NiS(110) (space group Fm-3m, cubic) (13.2 Å thick) was studied in GGA-PBE, where its N(E) within ~0.2 eV of EF equals 0.797 states/eV per atom.

Within r²SCAN, NiAl5(001) (space group P2/m, monoclinic) (6.6 Å thick) is found to have a N(E) within ~0.2 eV of EF of 0.456 states/eV per atom.

The (0001) surface of hcp Ru (space group P63/mmc) (8.6 Å film) was studied in GGA-PBE, where its N(E) within ~0.2 eV of EF equals 1.278 states/eV per atom.

Within GGA-PBE, the (100) surface of CaFeCoAs2 (space group I-4m2) (5.8 Å film) (remark: doubtful: the cell's symmetry or starting geometry may have kept it from a lower structure) is found to have a N(E) within ~0.2 eV of EF of 0.944 states/eV per atom.